DFT results

HISS run on near-interface O vacancy in polar-face SiO2/4H-SiC interface model 3, 5.6 Å into the amorphous SiO2 from interface 1, the Si face, (0001), of 4H-SiC against SiO2, total charge 0, reaction: Si-Si + H2 → Si-H + H-Si (remark: one path at one site in one model; may include a change elsewhere in the stack; not checked against measurements) finished: energy of the initial state relative to the neutral site alone and H2 in the gas = 0.01 eV, energy of the transition state relative to the neutral site alone and H2 in the gas = 1.96 eV, energy of the final state relative to the neutral site alone and H2 in the gas = -1.77 eV
DFT (r2SCAN) run on normal As–As bond in the vicinity of the GaAs(001)/Al2O3 interface (GaAs with As termination), 1.5 Å into the GaAs from interface 2, the lower As-terminated (001) face of GaAs against Al2O3, total charge 0, reaction: among the atoms of As-As + H2, a step that breaks As-As, As-H, As-H, O-Al and Al-H and forms As-H, As-H and As-H (remark: one path at one site in one model; not checked against measurements) finished: energy of the initial state relative to the neutral site alone and H2 in the gas = 0.15 eV, energy of the final state relative to the neutral site alone and H2 in the gas = -0.17 eV